compound	space group	system	theory	remark	result
bare Cu(111)	-	reaction Ru(EtCp)2 → C14H17Ru* + H* (by C-H scission; Ru(EtCp)2 = bis(ethylcyclopentadienyl)ruthenium) at a full inhibitor layer of butanethiol (bound by BuSH → C4H9S* + ½ H2; 6.1 per nm²), 1.48 nm² cell, gas at 10 Pa	transition-state theory on optB88-vdW//r2SCAN+rVV10	not checked against measurements; a surface atom is drawn up, over an unknown barrier; from a constrained structure, not a true saddle; with estimated vibrations	Arrhenius activation energy of the reaction from the adsorbed state (250 °C) 3.00 eV; log10 of the rate constant of the reaction from the adsorbed state in s⁻¹ (250 °C) -15.1; log10 of the reaction probability per collision (250 °C) -28.1
amorphous InGaZnO4	-	O atom (bonded to 1 In, 1 Ga and 1 Zn; 3.29 Å from the defect) at an O vacancy (charge +2; the missing O was bonded to 1 In, 1 Ga and 2 Zn; nearest metals Zn at 1.9 Å, Ga at 2.4 Å, Zn at 2.5 Å, In at 2.6 Å and Ga at 3.4 Å)	r²SCAN	not checked against measurements; a learned potential made the glass; includes a lasting rearrangement of the glass; without the cell's charged background, about 0.2 eV higher per unit of positive charge; with the core hole its sign may differ	initial-state O 1s binding-energy shift (relative to its element's mean in the defect-free film) 0.18 eV; initial-state O 1s binding-energy shift (relative to the same atom without the defect) 0.00 eV
adsorbate-free Ru (0001) facet	-	surface Ru atom (bonded to 9 Ru, and to Si of the adsorbate; level with the adsorbate-free surface's top heavy atom) beside reacted SiCl4 (split into Cl3Si (on Ru) and Cl (on Ru)), at a coverage of 0.99/nm²	r2SCAN+rVV10	other products may be lower	shortest bond length Ru-Ru 2.58 Å; longest bond length Ru-Ru 2.75 Å; bond length Ru-Si (to the adsorbate) 2.29 Å
one Sb atom on a free-standing trigonal-prismatic (1H) WSe$_2$ monolayer missing one Se atom from its upper face	-	adsorbed from above, 80-atom sheet supercell	r2SCAN+rVV10	-	highest filled level relative to the vacuum (on the atom's side) -5.30 eV; lowest empty level relative to the vacuum (on the atom's side) -5.11 eV
monoclinic HfO$_2$, space group P21/c, with Ga on 12.5% and Nb on 12.5% of cation sites	-	zero pressure, one Hf$_{24}$Ga$_4$Nb$_4$O$_{64}$ SQS	LDA	not checked against measurements	energy relative to the polar Pca21 phase -51.8 meV per formula unit
α-Al$_2$O$_3$	-	O-site N, charge +3, atom: N with 2 O at 1.49 to 1.51 Å and 3 Al at 2.09 to 2.27 Å, part of the defect	HSE06 ΔSCF on r2SCAN geometries	such values missed their lab check	core-level N 1s binding-energy shift (relative to N on O's site at charge -1) 9.03 eV
Cu$_3$Al	#59	vacant Cu site, 2b Cu sublattice, a axis shorter than b axis	RPBE + dilute-defect thermodynamics	not checked against measurements	effective formation energy at low temperature (stoichiometric crystal) 0.88 eV
gaseous VH3⁻	-	quartet, anion of: vanadium trihydride	ωB97X-D3(BJ)	-	Hirshfeld charge on the V atom -0.16 e; Hirshfeld charge on each H atom -0.28 e; Hirshfeld spin population on the V atom 2.97; Hirshfeld spin population on each H atom 0.01
trimethyl(pyrrolidino)silane adsorbed on 4H-SiC(0001), with one OH on each top Si atom	-	1.02 intact molecules per nm²	r2SCAN+rVV10	not checked against measurements; an idealized termination	adsorption energy (negative if bound) -0.68 eV
isolated neutral N–V atom pair	-	most stable electronic state found	scalar-relativistic r2SCAN	-	highest occupied orbital energy (1.4 Å apart) -4.56 eV
single O$_2$ molecule on pristine free-standing 2D SiO$_2$ (hexagonal bilayer)	-	at the saddle point for passage through the sheet	r2SCAN+rVV10	-	distance of its centre of mass from the sheet's mid-plane 1.90 Å; acute angle between the molecule's axis and the sheet's normal 0 degrees; Bader charge of the molecule -0.03 e; shortest distance from the molecule's O to the sheet's O 2.70 Å; shortest distance from the molecule's O to the sheet's Si 3.07 Å; O-O bond length in the molecule 1.225 Å
atomic N adsorbed on Ni-terminated δ-Ni2Si(100) (axes b < a < c)	-	-	rev-vdW-DF2	this method missed its lab check	formation energy (against NH3(g) and H2(g)) 0.91 eV